freestanding (111)-oriented ZrO<sub>2</sub> thin film 8 cation layers thick, cut from the ferroelectric orthorhombic Pca2_1 phase, P ∥ c, 4 × (O → 2 F) per face, 46 Å² cell / r²SCAN+rVV10 (remark: not checked against measurements) / average bond length of 3-fold coordinated O at the negative polar surface 2.12 Å / mean net atomic charge from Bader analysis for oxygen bonded to 3 cations on the face at the negative end of the polarisation -1.29 e / average bond length of 4-fold coordinated O at the negative polar surface 2.18 Å / mean net atomic charge from Bader analysis for oxygen bonded to 4 cations on the face at the negative end of the polarisation -1.32 e
freestanding (001)-oriented HfO<sub>2</sub> thin film 2 cation layers thick, cut from the ferroelectric orthorhombic Pca2_1 phase, P along [001], double-sided H<sub>2</sub>O adsorption (2 per face) with 1 H⁺ removed at P+ and re-adsorbed at P−, all per 26 Å² cell / r²SCAN+rVV10 (remark: not checked against measurements) / average bond length of 3-fold coordinated O at the negative polar surface 2.10 Å / mean net atomic charge from Bader analysis for oxygen bonded to 3 cations on the face at the negative end of the polarisation -1.32 e / average cation–OH bond length for 1-fold coordinated OH on the negative polar surface 2.09 Å / average QTAIM charge of OH with 1 cation neighbor at the surface with negative polarization charge -0.70 e / ⟨d(M–OH)⟩ for μ_2-OH on the P− face 2.16 Å / mean q<sub>Bader</sub> of OH bound to 2 cations (P− surface) -0.67 e